First-principles data

Q: What does HSE06-D3(BJ)//r²SCAN+rVV10 with a CCSD(T) cluster correction give for the etch step (*O)3Si(CH3) + Cl(g) → (*O)3Si(CH2•) + HCl(g) (Cl• taking H) on single-silanol-terminated (101) surface of α-cristobalite SiO2 with a hydroxyl density of 4.9 nm⁻² (1.63 nm² surface cell) (remark: not checked against measurements; the product is barely a minimum)?
A: The desorption energy of the gaseous product is 0.23 eV.